We ran r2SCAN+rVV10 on tricarbonyl(1,3-cyclohexadiene)ruthenium adsorbed on a full inhibitor layer of butylphosphonic acid (bound by BuPO3H2 + OH* → PC4H10O3* + H2O; 3.4 per nm²), less one molecule per cell, on amorphous SiO2 with 4.1×10¹⁴ OH/cm² (in-plane cell area 1.45 nm²) (remark: one patch of a glass that a learned potential made; the slab has a lower form) and found that its shortest distance from the molecule's Ru to an inhibitor's O is 3.48 Å, its precursor Ru height above the top non-hydrogen atom of the undisturbed layer is -2.5 Å and its Bader net charge of the adsorbate is 0.00 e.